Computed values

monoclinic Mn$_{2}$HfTe$_{4}$ [P2/m, no. 10]; HSE06; theoretical least direct gap 0.77 eV